Computed values

Calculations on ZrTi3SO7 in Cm with revPBE (remark: doubtful: it includes the strain energy of another functional's geometry) yield a mixing energy relative to ZrTi3O8 and ZrTi3S8 in the Cm structure of 92.07 meV per atom.